Computed values

r²SCAN molecular dynamics run on Si2N2O, N primary knock-on atom (PKA), sinoite lattice with c < b < a, 3-fold Si-coordinated site, cell size 200 atoms, temperature 0 K, [-0.82 0.89 1] knock-on, 38° off the vector to a bonded neighbour, O atom 2.5 Å ahead with a lateral offset of 1.0 Å, one simulation with 20.6 eV transferred to the struck atom finished: recoil atom kinetic energy after 294.42 fs = 0.02 eV
r²SCAN molecular dynamics run on cubic BN (F-43m), B primary knock-on atom (PKA), single 97.2 eV recoil along [-1 0.15 0.55] in a 184-atom cell at 0 K, 4-fold N coordination, launched 46° from the vector to a bonded neighbour, initial line of flight passing 0.7 Å from the N atom 2.9 Å ahead finished: recoil atom kinetic energy after 258.46 fs = 0.06 eV